Calculated properties

When Ca3Ni2H9 (space group P-3m1) is calculated with DFT (r2SCAN), the B0 is 72 GPa.